Simulation summary

- wurtzite GaN [P63mc], Be on Ga's site next to Sc on Ga's site, charge 0, Cs symmetry, local vibrational mode: the highest of 5: r2SCAN kinetic energy distribution (KED) fraction for the Be atom in the defect 0.57, fraction of the mode's kinetic energy on one N atom 1.67 Å from the defect Be atom 0.19, fraction of the mode's kinetic energy on one N atom 1.70 Å from the defect Be atom 0.06, fraction of the mode's kinetic energy on one N atom 1.71 Å from the defect Be atom 0.04, angle between the c axis and the displacement of the defect Be atom 18 deg
- 2H-aluminum nitride, Hf–Sc defect pair (HfAl–ScAl), charge -1, spin 1, about Cs symmetry, nucleus: Hf with 5 N at 2.05 to 2.79 Å, part of the defect and with the most spin: DD-PBE0 on HSE06 geometries net spin within the atom's Voronoi cell 0.654 electrons